DFT results

formula	space group	case	method	result
orthorhombic Hf₂ZrTiN₂	Amm2	-	r²SCAN+D3(BJ)	density of states within about 0.2 eV of the Fermi level 0.407 states/eV per atom
tetragonal YRu₂B₂	I4/mmm	-	GGA-PBEsol	density of states within about 0.2 eV of the Fermi level 0.554 states/eV per atom; shear modulus (Hill average) 51.47 GPa; Young's modulus (Hill average) 126.1 GPa; elastic constant C11 146.9 GPa; elastic constant C12 -1.66 GPa; elastic constant C13 64.00 GPa
trigonal MgLaNi₂As₂	P-3m1	-	r²SCAN+rVV10	density of states within about 0.2 eV of the Fermi level 0.484 states/eV per atom
tetragonal VW₂	I4/mmm	shear strain of +4.5% between the [001] and [110] directions	TM	density of states within about 0.2 eV of the Fermi level 0.466 states/eV per atom; mean Fermi velocity 6.533 10⁵ m/s; energy relative to the unstrained cell 9.755 meV/atom; shear stress 4.822 GPa